At the GLLB-SC level, C20H14N4 (#2) (P = 3 GPa) shows a calculated minimum direct energy gap of 2.881 eV.
At the r²SCAN+rVV10 level, F2H18N2PdSn6 (#12) (P = 1.5 GPa) shows a calculated minimum direct energy gap of 2.351 eV.